Relaxed structures from a DFT study of Ga on Si's site next to S on C's site in SiC (P63mc); 4H polytype, on the Si site with 4 C at 1.89 to 1.90 Å and the C site with 4 Si at 1.89 Å

They can include metastable forms, forms that only their symmetry keeps from distorting, and reference structures, such as a clean host or a free molecule. Many lattices were held, and may come from another functional. Learned potentials proposed many of the starting structures, and made any amorphous part.

A supercell with the defect (79 C, 1 Ga, 1 S and 79 Si atoms, charge +1), relaxed in r2SCAN:
160
Lattice="-6.1558 10.6622 0 7.6948 -2.6655 -10.0772 -12.3116 -5.3311 0" pbc="T T T"
Si 0.005 -5.31 -10.06
Si -1.533 -2.662 -10.073
Si 1.541 -2.664 -10.075
Si -6.173 -0.013 -10.057
Si -3.057 -0.006 -10.06
Si 0.003 0.001 -10.075
Si -7.714 2.656 -10.057
Si -4.609 2.669 -10.058
Si 3.07 5.326 -10.075
Si -1.529 2.662 -10.036
Si -3.076 5.339 -10.038
C -6.156 -5.329 -8.182
C -3.068 -5.328 -8.2
C -7.701 -2.661 -8.198
C -4.609 -2.657 -8.2
C -1.537 -2.664 -8.187
C 1.539 -2.664 -8.186
C 4.614 -2.673 -8.199
C -9.236 -0.001 -8.188
C -6.162 -0.001 -8.183
C -3.073 0.003 -8.184
C 0 0.001 -8.186
C 3.068 0.003 -8.201
C -10.773 2.658 -8.199
C -7.699 2.662 -8.183
C -4.628 2.659 -8.178
C -1.525 2.661 -8.158
C 1.539 2.665 -8.188
C -6.151 5.335 -8.184
C -3.076 5.344 -8.159
C -0.001 5.33 -8.191
Si -4.593 -6.232 -7.599
Si -3.074 -3.552 -7.56
Si 0.001 -3.55 -7.552
Si -6.155 -3.525 -7.598
Si -7.7 -0.887 -7.558
Si -4.614 -0.879 -7.562
Si -1.537 -0.887 -7.553
Si 1.532 -0.889 -7.56
Si 4.59 -0.902 -7.603
Si -9.236 1.773 -7.557
Si -3.076 1.781 -7.551
Si 3.074 1.778 -7.566
Si -7.686 4.441 -7.562
Si -4.615 4.443 -7.552
Si 1.536 4.441 -7.559
Si -0.003 7.104 -7.567
Si -6.161 1.775 -7.547
Si 0.006 1.774 -7.544
Si -1.537 4.443 -7.548
Si -3.083 7.112 -7.548
C -7.724 -6.234 -5.705
C -9.236 -3.553 -5.667
C -3.077 -3.553 -5.667
C -6.154 -3.524 -5.698
C -10.773 -0.888 -5.662
C -7.695 -0.888 -5.663
C -4.616 -0.872 -5.681
C -1.541 -0.887 -5.661
C 1.534 -0.888 -5.663
C -12.313 1.776 -5.667
C -9.234 1.778 -5.663
C -6.159 1.776 -5.659
C -3.077 1.783 -5.661
C 0.003 1.776 -5.652
C -10.748 4.431 -5.698
C -7.681 4.437 -5.681
C -4.614 4.44 -5.663
C -1.536 4.445 -5.656
C -6.155 7.109 -5.66
C -3.081 7.111 -5.655
Si -6.158 -5.331 -5.365
Si -7.706 -2.659 -5.05
Si 3.061 0.008 -5.053
Si -10.773 2.654 -5.051
Si -1.541 7.981 -5.05
Si -1.537 -2.664 -5.037
Si -4.6 -2.638 -5.047
Si -9.233 0.001 -5.043
Si -6.154 0.004 -5.037
Si -3.077 0.01 -5.041
Si -0.006 0 -5.037
Si -7.691 2.667 -5.037
Si -4.617 2.665 -5.038
Si -1.538 2.668 -5.037
Si 1.535 2.668 -5.037
Si -9.202 5.333 -5.046
Si -6.147 5.329 -5.042
Si -3.078 5.327 -5.04
Si 0.002 5.327 -5.039
Si -4.619 7.998 -5.035
C -9.279 -5.334 -3.153
C -7.706 -2.639 -3.152
C -4.609 -2.53 -3.197
C -9.227 0.003 -3.155
C -6.164 0.011 -3.151
C -3.068 0.033 -3.154
C -13.874 2.629 -3.151
C -10.754 2.643 -3.153
C -7.686 2.654 -3.15
C -4.617 2.663 -3.151
S -12.346 5.311 -3.196
C -9.111 5.27 -3.196
C -6.12 5.327 -3.155
C -3.079 5.316 -3.152
C -10.775 -2.664 -3.147
C -12.306 0 -3.148
C -0.018 -0.004 -3.15
C -1.535 2.673 -3.149
C -7.696 7.994 -3.15
C -4.617 7.996 -3.148
Si -10.818 -4.442 -2.518
Si -12.314 -1.776 -2.519
Si -9.248 -1.752 -2.517
Si -6.142 -1.752 -2.514
Si -3.069 -1.732 -2.531
Si -13.866 0.848 -2.518
Si -10.755 0.863 -2.517
Si -7.686 0.893 -2.517
Si -4.618 0.892 -2.522
Si -1.542 0.903 -2.52
Si -15.404 3.545 -2.505
Si -3.081 3.545 -2.52
Si -9.203 3.553 -2.513
Si -6.149 3.552 -2.523
Si -7.65 6.203 -2.53
Si -4.605 6.215 -2.52
Si -6.162 8.88 -2.518
Si -7.92 -4.321 -2.432
Si -12.317 3.298 -2.432
Ga -10.503 6.374 -2.406
C -10.778 -4.444 -0.625
C -12.311 -1.777 -0.624
C -9.231 -1.773 -0.626
C -6.151 -1.778 -0.618
C -13.852 0.883 -0.625
C -10.766 0.888 -0.625
C -7.692 0.889 -0.622
C -4.618 0.888 -0.627
C -1.54 0.89 -0.624
C -12.314 3.534 -0.599
C -15.391 3.553 -0.618
C -9.231 3.558 -0.618
C -6.157 3.555 -0.628
C -3.079 3.552 -0.625
C -13.869 6.226 -0.599
C -7.694 6.215 -0.626
C -4.617 6.219 -0.626
C -9.236 8.884 -0.63
C -6.157 8.882 -0.626
C -10.763 6.224 -0.479
Si -10.771 -2.663 -0.006
Si -12.307 0 -0.005
Si -3.082 -0.005 -0.01
Si -0.007 -0.007 -0.007
Si -4.623 2.665 -0.011
Si -1.54 2.665 -0.006
Si -6.158 5.33 -0.001
Si -3.085 5.328 -0.006
Si -7.699 7.993 -0.006
